Simulation summary

When rhombohedral magnesium titanium nitride MgTiN₂(101̄0) surface [R3̄m] (film 6.1 angstroms in thickness) is calculated with r2SCAN+D3(BJ), the work function is 4.26 eV.